AlNdO<sub>3</sub> perovskite in R-3c
functional: HSE06 on r²SCAN+rVV10 geometries
remark: functionals give different space groups; 4f levels left out
calculated VBM–CBM gap: 5.61 eV

oxygen-deficient monoclinic ZrO<sub>2</sub> (P21/c) with La at a cation fraction of 6.25%, compensating vacancies at 1.56% of the oxygen positions and plane-by-plane dopant filling of contiguous cation planes normal to the polar cell's b axis, fully relaxed Zr<sub>30</sub>La<sub>2</sub>O<sub>63</sub> supercell
functional: HSE06 on r²SCAN+rVV10 geometries
remark: not checked against measurements
calculated VBM–CBM gap (counting any defect levels): 4.95 eV

titanium-doped ZrO<sub>2</sub>, monoclinic P21/c polymorph, 9.38% cation-site doping, no applied stress, one SQS realization with cell contents Zr<sub>29</sub>Ti<sub>3</sub>O<sub>64</sub>
functional: DFT-HSE06
remark: not checked against measurements
calculated VBM–CBM gap (counting any defect levels): 4.76 eV

(Al, F) co-doped anatase TiO<sub>2</sub> (2 Al_Ti + 2 F_O in 8 f.u.), lowest-energy config. found, stress σ = 0, s.g. P2221
functional: HSE06 on r²SCAN+rVV10 geometries
remark: not checked against measurements
calculated VBM–CBM gap: 3.71 eV

Hf<sub>0.75</sub>Zr<sub>0.25</sub>O<sub>2</sub> in the polar orthorhombic phase (space group Pca2_1, No. 29) with uncompensated V_O on 1.56% of O sites, stress-free, one Hf<sub>24</sub>Zr<sub>8</sub>O<sub>63</sub> SQS, homogeneous ferroelectric reversal, oxygen shifting across the cation planes via the Pbcm phase
functional: HSE06 on r²SCAN+rVV10 geometries
calculated VBM–CBM gap (at the transition state): 2.91 eV

w-GaN:B with B at 16.7% of cation sites, (0001) epitaxial film, +1% biaxial strain, alloy modeled by one Ga<sub>40</sub>B<sub>8</sub>N<sub>48</sub> SQS
functional: HSE06 on r²SCAN+rVV10 geometries
remark: this method missed its lab check
calculated VBM–CBM gap (counting any defect levels): 3.66 eV

(In, Sb) co-doped anatase TiO<sub>2</sub> (2 In_Ti + 2 Sb_Ti in 8 f.u.), lowest-energy config. found, stress σ = 0, s.g. P2221
functional: DD-PBE0 on r²SCAN+rVV10 geometries
remark: not checked against measurements
calculated VBM–CBM gap: 4.69 eV

cation-deficient rocksalt AlN with 18.8% Ge and 6.25% compensating vacancies on the cation sublattice, no applied stress, one SQS realization with cell contents Al<sub>36</sub>Ge<sub>9</sub>N<sub>48</sub>
functional: HSE06 on r²SCAN+rVV10 geometries
remark: this method missed its lab check
calculated VBM–CBM gap (counting any defect levels): 3.81 eV